First-principles data

| Formula | Case | Functional | Remark | Shortest bond from adsorbate In to surface Co [Å] | Shortest bond from adsorbate Cl to surface Co [Å] | Largest change in In-Cl bond length on adsorption [Å] |
|---|---|---|---|---|---|---|
| InCl3 adsorbed on bare Co(0001) | coverage 1.19 per nm², intact | r2SCAN+rVV10 | at best metastable, as a reacted form is lower in r2SCAN+rVV10 | 2.67 | 2.50 | 0.216 |